interstitial N segregant at a Σ9 symmetric tilt grain boundary in BCC Mo (boundary plane (114), tilt axis [1-10]), N boundary coverage Γ = 1/(0.21 nm²), extension normal to the boundary at 0 K with the in-plane lattice clamped, bicrystal with 36 sites, least width 4.5 Å and 14 Å between adjacent boundaries, its length with clean boundaries defining zero strain
functional: r2SCAN
remark: not fully relaxed
radius of the largest void, to the nearest nucleus (at 15% strain): 2.9 Å
largest lateral slip between neighbouring atoms (at 15% strain): 1.1 Å